Simulation summary

We ran r2SCAN on a (201)-oriented β-LaS<sub>2</sub> surface (outermost layer S, subsurface S and 2 S) and found that its outer atoms move out from slab middle (S) is 0.06 Å.
When the (010) surface of Na2H4Te2O7 (P-1) (ending in H over H, O, HO and H) is calculated with r2SCAN, the outer atoms move out from slab middle (H) is 0.23 Å.
We ran r2SCAN on a (100)-oriented WMnIr<sub>6</sub> surface (P4/mmm) (outermost layer half a layer of MnIr, subsurface 2 Ir) and found that its outer atoms move out from slab middle (Mn) is -0.04 Å and its outer atoms move out from slab middle (Ir) is -0.16 Å.
We ran r2SCAN on a (010)-oriented CaSn<sub>2</sub>O<sub>5</sub> surface (P-1) (outermost layer O, subsurface O and Ca) and found that its outer atoms move out from slab middle (O) is -0.15 Å.
We ran r2SCAN on a (21-34)-oriented Y<sub>6</sub>MoO<sub>12</sub> surface (R-3) (outermost layer Y<sub>6</sub>MoO<sub>12</sub>, subsurface Y<sub>6</sub>MoO<sub>12</sub>) and found that its outer atoms move out from slab middle (Mo) is -0.36 Å.
We ran r2SCAN on the (110) surface of SrNi2B2 (Cmcm) (ending in 2 B over SrNi2) and found that its outer atoms move out from slab middle (B) is -0.11 Å.
We ran r2SCAN on the (001) surface of Pd4Se (P-421c) (ending in half a plane of Se over 2 Pd) and found that its outer atoms move out from slab middle (Se) is 0.00 Å.
We ran r2SCAN on a (001)-oriented Sc<sub>2</sub>Sb surface (P4/nmm) (outermost layer Sc, subsurface Sb) and found that its outer atoms move out from slab middle (Sc) is -0.18 Å.
We ran r²SCAN+rVV10 on a (10-10)-oriented K<sub>5</sub>AuP<sub>2</sub> surface (P6<sub>3</sub>/mmc) (outermost layer half a layer of K, subsurface K<sub>3</sub>AuP<sub>2</sub>) and found that its outer atoms move out from slab middle (K) is -0.01 Å.
We ran r²SCAN+U on the (100) surface of SrMo2O2(P2O7)2 (P21/c) (ending in O over half a plane of O, O, Mo and P) and found that its outer atoms move out from slab middle (O) is -0.24 Å.
We ran r²SCAN+rVV10 on a (11-20)-oriented Cu<sub>3</sub>TaTe<sub>3</sub>Se surface (R3m) (outermost layer Te, subsurface half a layer of Cu and CuTaTeSe) and found that its outer atoms move out from slab middle (Te) is 0.01 Å.
We ran r2SCAN on a (100)-oriented LaMgFe<sub>2</sub>Al<sub>7</sub> surface (Pbam) (outermost layer Al, subsurface Mg) and found that its outer atoms move out from slab middle (Al) is -0.11 Å.
We ran r2SCAN on a (110)-oriented GaO surface (P4<sub>1</sub>2<sub>1</sub>2) (outermost layer O, subsurface GaO) and found that its outer atoms move out from slab middle (O) is -0.05 Å.
When a (010)-oriented Cs<sub>2</sub>Ni(NO<sub>3</sub>)<sub>4</sub> surface (P-1) (outermost layer half a layer of O, subsurface half a layer of O, half a layer of O, N, half a layer of O and N) is calculated with r²SCAN+U, the outer atoms move out from slab middle (O) is -0.72 Å.
We ran r²SCAN+rVV10 on Ba4Cr2US9(10-10) surface (P321, No. 150) (S termination above a half-occupied layer of S and Ba) and found that its outer atoms move out from slab middle (S) is -0.34 Å.
We ran r2SCAN on a (100)-oriented Ruddlesden–Popper Ba<sub>3</sub>Sn<sub>2</sub>O<sub>7</sub> surface (outermost layer Ba<sub>3</sub>Sn<sub>2</sub>O<sub>7</sub>, subsurface Ba<sub>3</sub>Sn<sub>2</sub>O<sub>7</sub>) and found that its outer atoms move out from slab middle (Ba) is -0.12 Å and its outer atoms move out from slab middle (Sn) is -0.07 Å.
We ran r2SCAN on a (201)-oriented Tb<sub>2</sub>Ni<sub>2</sub>Sn surface (P4/mbm) (outermost layer Ni, subsurface Tb) and found that its outer atoms move out from slab middle (Ni) is -0.28 Å.
When the (010) surface of BaRhIn2 (Cmcm) (ending in Ba over 2 In) is calculated with r2SCAN, the outer atoms move out from slab middle (Ba) is -0.10 Å.
When a (001)-oriented LaGe<sub>5</sub> surface (Immm) (outermost layer half a layer of LaGe, subsurface 2 Ge) is calculated with r2SCAN, the outer atoms move out from slab middle (La) is -0.41 Å and the outer atoms move out from slab middle (Ge) is -0.21 Å.
When a (110)-oriented BaCuO<sub>2</sub> surface (Cmcm) (outermost layer Ba, subsurface O) is calculated with r2SCAN, the outer atoms move out from slab middle (Ba) is -0.19 Å.
We ran r2SCAN on a (20-1)-oriented Nd<sub>2</sub>AuP<sub>2</sub>O surface (C2/m) (outermost layer Nd, subsurface P) and found that its outer atoms move out from slab middle (Nd) is -0.09 Å.
We ran r2SCAN on a (010)-oriented CrNiB<sub>3</sub> surface (Cmcm) (outermost layer Ni, subsurface B) and found that its outer atoms move out from slab middle (Ni) is -0.14 Å.
We ran r2SCAN on a (101)-oriented orthorhombic BaGe<sub>2</sub> surface (outermost layer Ge, subsurface BaGe<sub>3</sub>) and found that its outer atoms move out from slab middle (Ge) is -0.16 Å.
When a (01-12)-oriented α-Cr<sub>2</sub>O<sub>3</sub> surface (outermost layer O, subsurface Cr) is calculated with r²SCAN+U, the outer atoms move out from slab middle (O) is -0.05 Å.
When a (02-21)-oriented RhTe<sub>6</sub>Br<sub>3</sub> surface (R-3c) (outermost layer 2 Te, subsurface Te) is calculated with r²SCAN+rVV10, the outer atoms move out from slab middle (Te) is -0.07 Å.
When a (110)-oriented Mg<sub>4</sub>P<sub>6</sub>N<sub>12</sub>S surface (I-43m) (outermost layer half a layer of P, subsurface 2 N) is calculated with r2SCAN, the outer atoms move out from slab middle (P) is 0.05 Å.
When a (010)-oriented CaMg<sub>2</sub>F<sub>6</sub> surface (C2/m) (outermost layer CaMg<sub>2</sub>F<sub>6</sub>, subsurface CaMg<sub>2</sub>F<sub>6</sub>) is calculated with r2SCAN, the outer atoms move out from slab middle (Mg) is -0.03 Å and the outer atoms move out from slab middle (Ca) is -0.27 Å.
We ran r2SCAN on the (010) surface of Ca2Ga2O5 (Ima2) (ending in half a plane of O over O) and found that its outer atoms move out from slab middle (O) is -0.32 Å.
When a (100)-oriented Sr<sub>3</sub>SiO<sub>5</sub> surface (P4/ncc) (outermost layer Sr, subsurface O) is calculated with r2SCAN, the outer atoms move out from slab middle (Sr) is -0.11 Å.
We ran r2SCAN on a (101)-oriented Sc<sub>3</sub>RuGa<sub>2</sub> surface (P4/mmm) (outermost layer ScGa, subsurface ScRu) and found that its outer atoms move out from slab middle (Ga) is -0.10 Å and its outer atoms move out from slab middle (Sc) is 0.07 Å.
When a (101)-oriented Fe<sub>8</sub>N surface (I4/mmm) (outermost layer half a layer of N, subsurface 3 Fe) is calculated with r2SCAN, the outer atoms move out from slab middle (N) is -0.12 Å.
When antifluorite PtK2Cl6 (331) (terminated by 2 Cl (out of KCl3) over KCl (out of KCl3) and Pt) is calculated with r²SCAN+rVV10, the outer atoms move out from slab middle (Cl) is -0.06 Å.